## nickel impurity at the (20-21)[1-210] symmetric tilt boundary in hexagonal close-packed ruthenium, substituting for Ru 1.2 Å from the boundary plane, one solute atom per 0.72 nm²
r2SCAN meta-GGA results
remark: this method missed its lab check
segregation energy from a substitutional site in bulk Ru (negative if bound): -0.41 eV